Calculated properties

According to DFT-r2SCAN, SrAu2Se2 (space group I41/amd, No. 141) (remark: with most of the surface rearranged) has a {001} Wulff area fraction of 10.3 %.
At the DFT-r2SCAN level, Zr2Be2In (space group P4/mbm) (no spin) shows a formation energy per atom of -0.35 eV atom⁻¹.
At the DFT-r2SCAN level, Ba2VO4 (space group P21/c, No. 14) shows a modulus of rigidity of 33 GPa and an E-modulus of 85 GPa.
According to DFT-r2SCAN, MgZr7Ta8C16 (space group P-1, No. 2) has a mean atomic volume of 11.9 Å^3/atom.